Computed values

cleavage of the In–As bond by H2SO4 in water for the In(OH)2(H2O)-AsH2 cluster model of InAs, route starting with metal binding of the new group, in 1 M pre-associated etchant with 3 extra explicit solvent waters; PBE0-D3(BJ)/SMD//B3LYP-D4 (remark: this method missed its lab check; a structure keeps a stray imaginary mode; includes the metal's uptake of water; the metal may hold too few waters); free energy of the In–O bond-forming transition state TS1 relative to the isolated reactants at 25 °C -57.4 kJ/mol
amorphous HfO2 with 6.7 OH per nm², reaction [C5H7O2]* + MoCl5 → Cl* + [C5H7O2]MoCl4* at a full inhibitor layer of acetylacetone (enol) (bound by Hacac + OH* → C5H7O2* + H2O; 3.3 per nm²), 1.19 nm² cell; r2SCAN+rVV10 (remark: one patch of a glass that a learned potential made); atoms-in-molecules (AIM) charge of the reacting Hf atom at the transition state 2.70 e